First-principles data

With DFT (r2SCAN), we obtain for N4Nb2Tb [Cmcm] a shear modulus of 155 GPa and a Young's modulus of 387 GPa.

With r2SCAN+rVV10, we obtain for BaSr2O3 [Immm] a shear modulus of 51 GPa and a Young's modulus of 128 GPa.

Calculations on Ag18Bi5PdSe18 [P1] with r2SCAN+rVV10 yield a shear modulus of 11 GPa and a Young's modulus of 30 GPa.

With DFT (r2SCAN), we obtain for O12Ti3Y4 [R-3] a shear modulus of 92 GPa and a Young's modulus of 236 GPa.

Calculations on Y2Ga3Al3(BO3)8 [P1] with DFT (r2SCAN) yield a shear modulus of 79 GPa and a Young's modulus of 210 GPa.

Calculations on CGeV3 [Cmcm] with DFT (PBEsol) yield a shear modulus of 107 GPa and a Young's modulus of 276 GPa.

Calculations on MgCd2ZnTe4 [I-4] with r2SCAN+rVV10 yield a shear modulus of 16 GPa and a Young's modulus of 42 GPa.

Calculations on LiPZn [F-43m] with r2SCAN+rVV10 yield a shear modulus of 58 GPa and a Young's modulus of 138 GPa.

Calculations on MnRh6In5 [Cmmm] with DFT (r2SCAN) yield a shear modulus of 73 GPa and a Young's modulus of 192 GPa.

Calculations on NbTa4V3 [Pmmm] with DFT (r2SCAN) yield a shear modulus of 53 GPa and a Young's modulus of 145 GPa.

Calculations on S2ScY [R-3m] with DFT (r2SCAN) yield a shear modulus of 53 GPa and a Young's modulus of 135 GPa.

Calculations on GdMg2Rh [Cmcm] with DFT (r2SCAN) yield a shear modulus of 28 GPa and a Young's modulus of 74 GPa.

Calculations on C2GaTiZr2 [P6_3/mmc] with DFT (r2SCAN) yield a shear modulus of 113 GPa and a Young's modulus of 275 GPa.

With r2SCAN+rVV10, we obtain for LiTe6Ti3 [P-3m1] a shear modulus of 23 GPa and a Young's modulus of 56 GPa.

Calculations on NiC8O2N6H12S2 [P2_1/c] with r2SCAN+rVV10 yield a shear modulus of 5 GPa and a Young's modulus of 13 GPa.

With r2SCAN+D4, we obtain for ordered GeTe0.25S0.75 [P-1] a shear modulus of 16 GPa and a Young's modulus of 41 GPa.

With r2SCAN+rVV10, we obtain for AsMnNaO4 [Pnma] a shear modulus of 39 GPa and a Young's modulus of 103 GPa.

With r2SCAN+U, we obtain for CrFeMgO4 [P4_122] a shear modulus of 86 GPa and a Young's modulus of 225 GPa.

With DFT (r2SCAN), we obtain for GeNiO3 [R-3] a shear modulus of 105 GPa and a Young's modulus of 271 GPa.

Calculations on Sr11Sb10 [Immm] with DFT (r2SCAN) yield a shear modulus of 23 GPa and a Young's modulus of 57 GPa.

With DFT (PBEsol), we obtain for N4Sc5Zr [Cm] a shear modulus of 102 GPa and a Young's modulus of 249 GPa.

Calculations on AgCd15O8Te8 [C2] with DFT (r2SCAN) yield a shear modulus of 13 GPa and a Young's modulus of 38 GPa.

Calculations on YCu4Ga [Cmmm] with DFT (r2SCAN) yield a shear modulus of 53 GPa and a Young's modulus of 140 GPa.

With DFT (r2SCAN), we obtain for Gd2O2Te [I4/mmm] a shear modulus of 41 GPa and a Young's modulus of 106 GPa.